Computed values

With GGA-PBEsol, we obtain for ZrTiC2 (11-20) in R-3m, No. 166 (4.8 Å thick) a surface energy of 3.65 J/m².

Calculations on NaBiSe2 (001) in Fd-3m, No. 227 (9.1 Å thick) with LDA (remark: doubtful: it includes the strain energy of another functional's geometry) yield a surface energy of 0.40 J/m².

With PET-MAD-S 1.6 (machine-learned potential), we obtain for B1 sodium hydride a bulk modulus of 20 GPa. Experimentally, NaH (Fm-3m) has a bulk modulus of 19 GPa (NaCl).

With MACE-MPA-0+D3(BJ) (machine-learned potential), we obtain for the (11-20) surface of MgZnTe2 in R3m (11.0 Å film) a surface energy of 0.43 J/m².

Calculations on In substituting for Sn in pyrite-type SnO2 in Pa-3 (1 in 8) with GGA-PBE yield a lattice constant a of 5.192 Å, a mean distance from the doped site to its 6 nearest neighbours of 2.192 Å and a change in volume per atom of 1.289 %.

Calculations on SnPtS4 in P2/m, No. 10 with rev-vdW-DF2 (remark: without LO-TO splitting) yield a highest zone-center phonon frequency of 329 cm⁻¹.

Calculations on IrCoGeSi (100) in P2_1, No. 4 (13.8 Å thick) with r²SCAN yield a work function of 4.60 eV.

Calculations on the (110) surface of WMoSi4 in P4/mmm (9.0 Å film) with LDA yield a density of states within about 0.2 eV of the Fermi level of 0.444 states/eV per atom.

Calculations on HfNb2CN2 (001) in Immm, No. 71 (14.1 Å thick) with GGA-PBEsol yield a density of states within about 0.2 eV of the Fermi level of 0.377 states/eV per atom.

Calculations on Sn2ZnO3 (100) in C2/m, No. 12 (8.9 Å thick) with r²SCAN yield a surface energy of 0.46 J/m².

Calculations on Ag2GeS3 (100) in Cmc2_1, No. 36 (11.7 Å thick) with GGA-PBEsol yield a surface energy of 0.16 J/m².

Calculations on KRbAgAlF6 in F-43m, No. 216 with GGA-PBEsol yield an elastic Debye temperature of 259.1 K.

With GGA-PBE, we obtain for ilmenite-type LiNbO3 in R-3 (remark: doubtful) a mean electron effective mass of 2.41 electron masses.

With GGA-PBEsol, we obtain for a (110) film of SnPtTe4 (around 11 Å thick, {100} surface in the parent cubic setting, substitutional Ti on the outermost Pt sites) a mean distance to the nearest neighbour of 2.708 Å, a height between the outermost atoms of 8.925 Å and a distance from a replaced site to the nearest atom of the rest of the film of 2.605 Å.

With PW91, we obtain for Zn substituting for Cu (next to 8 Ni and 4 Sn) in Ni3AgCu2Sn2 in Cmmm (25% Zn) a density of states within about 0.4 eV of the Fermi level of 0.443 states/eV per atom.

Calculations on β-LiPb (110) in Pm-3m, No. 221 (9.9 Å thick) with GGA-PBE yield a density of states within about 0.2 eV of the Fermi level of 0.465 states/eV per atom.